With DD-PBE0, we obtain for amorphous gallium zinc oxide (1:5 Ga:Zn) with one O replaced by N (at an O site originally bonded to Zn at 1.93 Å, Zn at 1.95 Å, Zn at 1.95 Å, Zn at 2.02 Å) (remark: a learned potential made the glass; not checked against measurements, and a related check on crystals missed; a single hole may be bound too weakly; one site in one model) an effective correlation energy U of 0.35 eV.

With DD-PBE0, we obtain for O_i in low-density a-InGaZnO$_{4}$ (ρ = 4.75 g/cm³) (at a site where it rests at charge 0 as a peroxide ion, with O bonded to Ga at 1.94 Å, Zn at 2.21 Å, and O bonded to Ga at 2.05 Å, In at 2.21 Å) (remark: a learned potential made the glass; not checked against measurements, and a related check on crystals missed; a single hole may be bound too weakly; one site in one model; includes a lasting rearrangement of the glass) an effective correlation energy U of -0.06 eV.

With HSE06 (relaxed in HSE06), we obtain for the +2 charge state of a peroxide created by self-trapping of holes in a-Ga-Zn-O (Ga-to-Zn ratio of 1 to 2) (on atoms within a few Å of an O site at the top of the valence band, originally bonded to Zn at 1.86 Å, Zn at 1.87 Å, Zn at 1.87 Å) (remark: a learned potential made the glass; not checked against measurements, and a related check on crystals missed; one site in one model; the holes would rather be in the valence band) an effective correlation energy U of 0.52 eV.

Calculations on the C-for-Si substitution in the near-interface region of the SiO$_{2}$/4H-SiC(1$\bar{1}$00) stack (2.0 Å into the 4H-SiC from interface 1, at a site bonded to 4 C) with r2SCAN meta-GGA (remark: one site in one model; includes a wider rearrangement of the stack; the same calculation in HSE06 missed its lab check) yield an effective correlation energy U (charge +1) of 1.67 eV.